Calculated properties

Within r²SCAN+rVV10, TiSeCl (space group P2₁/m, no. 11) is found to have a density of 4.11 g/cm^3, an energy relative to the most stable decomposition products of 42 meV atom⁻¹, a cohesive energy (E_coh) of 4.59 eV/atom and a density of states at the Fermi level of 0.26 per eV per atom. As₂Se₃ (space group C2/m, no. 12) was studied in r²SCAN+rVV10, where its density equals 5.31 g/cm^3, its energy relative to the most stable decomposition products equals 14 meV atom⁻¹ and its cohesive energy (E_coh) equals 2.97 eV/atom. In the lab, As2Se3 (amorphous, glass) shows a density of 4.64 g/cm³. In the lab, As2Se3 (phase not stated) shows a cohesive energy of 2.93 eV per atom (heats of formation). Within r²SCAN, HfNi₃P₂ (space group C2/m, no. 12) is found to have a density of 9.31 g/cm^3, an energy relative to the most stable decomposition products of 27 meV atom⁻¹, a cohesive energy (E_coh) of 5.37 eV/atom and a density of states at the Fermi level of 0.45 per eV per atom. Within r²SCAN, ZnRu₄O₁₀ (space group P4₂/mnm, no. 136) is found to have a density of 6.61 g/cm^3, an energy relative to the most stable decomposition products of -3 meV atom⁻¹, a cohesive energy (E_coh) of 4.87 eV/atom and a density of states at the Fermi level of 0.28 per eV per atom. Sc₂SnP (space group R-3m, no. 166) was studied in r²SCAN, where its density equals 4.58 g/cm^3, its energy relative to the most stable decomposition products equals 31 meV atom⁻¹, its cohesive energy (E_coh) equals 4.84 eV/atom and its density of states at the Fermi level equals 0.36 per eV per atom. Within r²SCAN, Ti₂VC₃ (space group Pnma, no. 62) is found to have a density of 5.22 g/cm^3, an energy relative to the most stable decomposition products of 28 meV atom⁻¹, a cohesive energy (E_coh) of 6.97 eV/atom and a density of states at the Fermi level of 0.30 per eV per atom. Within r²SCAN, BaRhIn6 (space group P4/mmm) is found to have a density of 7.37 g/cm^3, an energy relative to the most stable decomposition products of 33 meV atom⁻¹, a cohesive energy (E_coh) of 3.19 eV/atom and a density of states at the Fermi level of 0.37 per eV per atom. wurtzite-stannite Ag₂HgGeS₄ was studied in r²SCAN, where its density equals 5.54 g/cm^3, its energy relative to the most stable decomposition products equals -6 meV atom⁻¹ and its cohesive energy (E_coh) equals 3.02 eV/atom. Measurements on Ag2HgGeS4 (orthorhombic) find a density of 5.629 g/cm³ (X-ray density).